crystal  symmetry  case  theory  remark  computed band gap [eV]  observed
PbAs2O6  P-31m  on the lattice of PbV2O6  r2SCAN0  -  4.4  -
Cd2GeS4  I-42m, no. 121  -  hybrid DFT (HSE06)  -  3.0  -
Ag2ZrSSe2  Cmc21, no. 36  -  hybrid DFT (HSE06)  -  1.6  -
In2SiO5  Pnma  on the lattice of Y2SiO5  DFT (PBEsol)  -  1.5  -
wurtzite InSb  -  uniaxial strain ε = +2.4% along [0001]  DFT-LDA  -  0.0  unstrained InSb (zincblende, F-43m): band gap = 0.18 eV (298 K)
SrLaAlO4  I4mm, no. 107  -  DFT (PBEsol)  -  3.0  -
β-RbCrCl3  C2/m  -  DFT (PBEsol)  doubtful: the gap is so narrow that the bands may be crossed or inverted  0.1  -
P  Pa-3, no. 205  -  rev-vdW-DF2  -  1.1  P (black phosphorus): band gap = 0.3 eV (multilayer)